DFT-r2SCAN gives BaCu8Si4 in I4/mcm a mean formation energy of a set of vacancies of 1.46 eV.
DFT-r2SCAN predicts that the (101) surface of Gd2Al3 in Fdd2 has a surface formation energy of 1.3 J/m^2.
r²SCAN+rVV10 predicts that InZn₂Ti₂ in P4/m has an average surface energy of the equilibrium crystal shape of 1.69 J/m^2, an ECS flatness of 1, an elongation of the Wulff shape of 1.06, a Wulff shape sphericity Ψ of 0.94 and an E_f of a 5 nm nanoparticle of 0.017 eV per atom.
DFT-r2SCAN predicts that SrSc4Pd5 in P4/mmm has an E_f of -0.8 eV per atom.
DFT-HSE06 predicts that Sn₃Ba₂O₈ in C2/m has a computed E_g (direct) of 4.44 eV, a computed E_gap with SO coupling of 3.91 eV, a ρ of 6.01 g/cm3 and a ΔE vs. competing phases of 15 meV/atom.
DFT-r2SCAN gives the (111) facet of Ba₄MgC₄N₈F₂ in P2₁/c a surface formation energy of 0.6 J/m^2.
DFT-r2SCAN predicts that Y5GaSe5 in C2/m has a B_0 of 60 GPa.
DFT-r2SCAN predicts that Ti5VC3 in C2/m has a ρ of 4.67 g/cm3, a ΔE vs. competing phases of 67 meV/atom, a cohesive energy of 6.35 eV per atom and a density of states at the Fermi energy of 0.56 per eV per atom.
DFT-r2SCAN gives Al₁₁GaMg₁₇H in P1 (no spin) a cell volume per atom of 19 Å³/atom.
r²SCAN+rVV10 gives Sc5SnTe5 in C2/m a shear modulus μ of 37 GPa and a Young's modulus (Y) of 92 GPa.
DFT-HSE06 predicts that AlCuOS in P2₁/c has a computed E_g (direct) of 2.35 eV.
DFT-r2SCAN gives the (10-10) facet of GaPt₂Si₂ in P6₃/mmc a WF of 4.6 eV.
r²SCAN+U predicts that Li₁₂Fe₄SbO₃₂H₄P₇ in P1 has a B_0 of 72 GPa.
the study of doping limits (r²SCAN+rVV10, against HSE06's band edges) predicts that Zn₃K₂S₄ in Ibam has an n-type doping limit below the conduction band minimum of 0.91 eV and a Fermi-level limit for hole doping, measured upward from the top of the valence band of 0.51 eV.
r²SCAN+rVV10 gives Zn₅TeSe₄ in R3m a total magnetic moment per atom of 0.0 μ_B/atom.
r²SCAN+rVV10 predicts that BaTe₂F₁₀ in C2/c has a ρ of 5.05 g/cm3, a ΔE vs. competing phases of -37 meV/atom and a cohesive energy of 4.02 eV per atom.
r²SCAN+rVV10 predicts that HgTmCsS₃ in Cmcm has a ρ of 6.04 g/cm3 and a ΔE vs. competing phases of 21 meV/atom.
DFT-r2SCAN gives FeTi₅Sb₂ in I4/mcm (remark: the magnetic order is undecided) a total magnetic moment per atom of 0.3 μ_B/atom.
PET-MAD gives the (100) surface of Ti3AlN in Pm-3m a MLIP molecular adsorption energy of H₂O (MLIP-relaxed structures) of -0.92 eV.
the study of adsorption in HSE06+D4 (starting from r²SCAN's structures) gives the (0001) facet of Zr₈C₅ in R-3m a HSE06-D4 adsorption energy of CO of -3.87 eV.
DFT-r2SCAN predicts that Ta₃Sm₂O₈S₂ in Pnnm (remark: 4f moments left out) has a total magnetic moment per atom of 0.0 μ_B/atom.
DFT-r2SCAN gives MgTi4N5 in Immm a surface energy of the most stable facet and termination of 1.35 J/m^2 and an electron work function for the energetically most favorable surface orientation and termination of 2.75 eV.
r²SCAN+rVV10 gives neutral V(Te) in ZnK₂GeTe₄ in I-42m (Te-rich) an E_form of 1.5 eV.
DFT-HSE06 gives Ca₃LiSbO₆ in R-3c a computed bandgap of 5.5 eV.